Computed values

- Mo at the Σ5 (310)[001] symmetric tilt boundary in body-centred cubic W, on W sites, solute coverage 1.26 atoms/nm²: r²SCAN minimum Mo–W separation 2.55 Å, Bader charge of the Mo solute 0.15 e, expansion normal to the boundary relative to the clean boundary -0.01 Å